At the PBEsol level, orthorhombic B4Al2P5As in Pmm2 (remark: doubtful) shows a Hill shear modulus of 86.12 GPa, an E_VRH of 210.4 GPa, a Poisson's ratio ν_H in the Hill approximation of 0.222, a Vickers hardness (empirical model) of 13.00 GPa, a longitudinal acoustic velocity (polycrystalline average) of 8.789 km/s and a shear sound speed (polycrystalline) of 5.255 km/s.
At the PBEsol level, rhombohedral AgCuIn in R3m (remark: doubtful) shows a D(E) averaged from about 0.2 eV below to about 0.2 eV above E_F of 0.315 states/eV per atom.
According to PBEsol, orthorhombic MoRe in Cmm2 (remark: doubtful: it includes the strain energy of another functional's geometry) has a formation energy from the elements of 0.14 eV per atom.
According to HSE06@PBE, orthorhombic Cd2ZnSTe2 in Imm2 (under biaxial strain of +2% in the (001) plane, other dimensions fixed) has a calculated electronic band gap of 1.44 eV.
At the r2SCAN level, orthorhombic NbTi3Si4 in Pmmm shows a D(E) averaged from about 0.2 eV below to about 0.2 eV above E_F of 0.563 states/eV per atom.
According to PET-OMAD-S (machine-learned potential), Zr3Si3N8 in R3 has a cell volume per atom of 11.6 Å³/atom.
At the LDA level, orthorhombic SnSSe in I2_12_12_1 (remark: doubtful: it relaxed to a cell whose proportions differ from the given one's by over 8%) shows a formation energy from the elements of -0.30 eV per atom.
According to MACE-MPA-0 (machine-learned potential), orthorhombic CrMnO4 in Cmmm ([001] axis strained uniaxially by +0.8%) has a strain-induced change in total energy of 0.692 meV/atom and a σ (uniaxial, tension positive) of 2.786 GPa.
According to PBEsol, a sheet of Bi2S3 (+2.4% biaxial strain in its plane) has a lowest zone-center optical phonon frequency (negative if imaginary) of 38.84 cm^-1.
According to r2SCAN, orthorhombic PVO4 in Cmcm has a magnetic moment per atom of 0.33 μB per atom.
According to GW (G₀W₀@PBE), half-Heusler HfPdSn has a calculated direct band gap of 1.863 eV.
At the PBE level, a two-dimensional (2D) nanosheet of WSe2 shows an ionization energy of 5.11 eV.
At the PBEsol level, orthorhombic Pb2GaNbO6 in Amm2 shows a formation energy from the elements of -1.91 eV per atom.
At the PBEsol level, orthorhombic Sr2PbO4 in Pbam shows a lowest zone-center optical phonon frequency (negative if imaginary) of 69.07 cm^-1, an average electronic part of the relative permittivity of 4.719 and a long-wavelength index of refraction (isotropic average) of 2.172.
At the PBE level, AlIn2N3 in P-3m1 shows a cell volume per atom of 11.5 Å³/atom.
At the PBE level, rhombohedral LuYAl2O6 in R32 shows a direction-averaged hole mass m_h (harmonic mean) of 0.899 mₑ.
At the HSE06@PBE level, AlP in P63mc (on the lattice of AlAs) shows a calculated direct band gap of 2.715 eV. Experiment gives unstrained AlP (cubic, F-43m) a smallest direct gap of 3.6 eV (4.2 K, at Γ point).
At the LDA level, hexagonal AlB3P4 in P-6m2 shows a direction-averaged hole mass m_h (harmonic mean) of 0.536 mₑ.
At the MACE-MPA-0 (machine-learned potential) level, tetragonal La3YO4Cl4 in I4mm shows a compression modulus of 61 GPa.
At the PBE level, tetragonal Pb4P in I4/mmm shows a crystallographic density D_x of 9.852 g/cc, a mean nearest-neighbour distance of 3.201 Å, a lattice parameter a of 3.645 Å, a lattice parameter c of 21.82 Å and a ⟨d⟩ from the P site to its 8 NNs of 3.057 Å.
At the PET-OMAD-S (machine-learned potential) level, Li3V3S5Se in Cm (-1.5% biaxial strain in the (001) plane) shows a cell volume per atom of 14.3 Å³/atom.
According to r2SCAN+D4, monoclinic Hg11Ga4P4Cl16 in C2/m ([001] axis strained uniaxially by -1%) has an electron effective mass of 0.65 mₑ.
According to PBEsol, cubic SnO2 in Fd-3m (remark: doubtful) has a direction-averaged hole mass m_h (harmonic mean) of 3.098 mₑ.
At the vdW-DF-cx level, trigonal InGa3Se3S in P3m1 (under biaxial strain of +2% in the (0001) plane, other dimensions fixed) shows a strain-induced change in total energy of 6.381 meV/atom and an average in-plane stress (tensile positive) of 1.950 GPa.
According to AM05, Al has a D(E) averaged from about 0.2 eV below to about 0.2 eV above E_F of 0.413 states/eV per atom and an average Fermi velocity of 14.26 10⁵ m/s.
At the PBE level, tetragonal YAgAs2 in P4/nmm shows a crystallographic density D_x of 6.958 g/cc, a mean nearest-neighbour distance of 2.842 Å, a lattice parameter a of 3.995 Å, a lattice parameter c of 10.37 Å and a ⟨d⟩ from the Ag site to its 8 NNs of 2.808 Å.
According to PBE, MgLu2O4 in I4/mmm has an electron effective mass of 0.34 mₑ.
According to PBE, InAlN2 in P3m1 has a calculated direct band gap of 0.778 eV. In experiments on Al0.5In0.5N (alloy, wurtzite, P63mc), the optical gap is 2.56 eV (film, sputtered on sapphire, degenerate n-type 10^20-10^21 cm-3, Burstein-Moss shifted).
According to PBEsol, SnGe2SiO8 in C2/m (-1% biaxial strain in the (001) plane) has an electron effective mass of 0.27 mₑ.
According to PBEsol, Al3NPAs in P3m1 (+1.2% uniaxial strain along [0001]) (remark: doubtful: the k-mesh, or the interpolation on it, may be too coarse) has a mean nearest-neighbour distance of 2.150 Å, a minimum distance from P to its nearest neighbors of 2.295 Å and a longest P–neighbour distance in the first coordination sphere of 2.368 Å.
At the PBEsol level, SrHfRu4Si4 in C2/m (+1.6% biaxial strain in the (010) plane, other dimensions held) shows a D(E) averaged from about 0.2 eV below to about 0.2 eV above E_F of 0.497 states/eV per atom, a strain-induced change in total energy of 8.803 meV/atom and an average in-plane stress (tensile positive) of 5.384 GPa.
According to PBEsol, Sr2TaSnO6 in P4/mmm (at 5 GPa) has a D(E) averaged from about 0.2 eV below to about 0.2 eV above E_F of 0.212 states/eV per atom.